{"compound": "amorphous GaZnO_x (Ga/Zn = 2/1)", "system": "O atom (bonded to 2 Ga and 1 Zn; 2.84 Å from the defect) at an O vacancy holding one H (charge -1; as H on metal; the missing O was bonded to 2 Ga and 1 Zn; nearest metals Ga at 1.7 Å, Zn at 2.0 Å, Ga at 2.5 Å, Zn at 3.0 Å and Ga at 3.1 Å)", "method": "HSE06 on r2SCAN geometries", "remark": "such values missed their lab check; a learned potential made the glass; metals trap two of the electrons", "quadrupole coupling C_Q of ¹⁷O [MHz]": 5.84}
{"compound": "amorphous 2:3:1 indium-gallium-zinc oxide", "system": "O atom (bonded to 3 In at 2.02 to 2.18 Å), melt-quench model no. 4, without defects", "method": "r2SCAN with semicore states", "remark": "such values missed their lab check; a learned potential made the glass", "quadrupole coupling C_Q of ¹⁷O [MHz]": 5.94}
{"compound": "amorphous Ga-Zn oxide (Ga:Zn = 1:1)", "system": "O atom (bonded to 2 Ga and 2 Zn; 3.16 Å from the defect) at an O vacancy holding two H (charge +2; as one H on metal and a hydroxyl; the missing O was bonded to 2 Ga and 1 Zn; nearest metals Ga at 1.5 Å, Zn at 2.4 Å, Ga at 2.5 Å, Zn at 3.1 Å and Zn at 3.3 Å)", "method": "LAK on r2SCAN geometries", "remark": "such values missed their lab check; a learned potential made the glass", "quadrupole coupling C_Q of ¹⁷O [MHz]": -2.65}
{"compound": "amorphous 1:4:1 indium-gallium-zinc oxide", "system": "O atom (bonded to 1 In and 2 Ga; 3.69 Å from the defect) at interstitial H (charge -1; as H on metal; nearest metals Ga at 1.8 Å, In at 1.9 Å, Ga at 2.2 Å, Ga at 3.2 Å and Ga at 3.3 Å)", "method": "HSE06 on r2SCAN geometries", "remark": "such values missed their lab check; a learned potential made the glass; usually not the lowest form at this charge; includes a lasting rearrangement of the glass", "quadrupole coupling C_Q of ¹⁷O [MHz]": 4.17}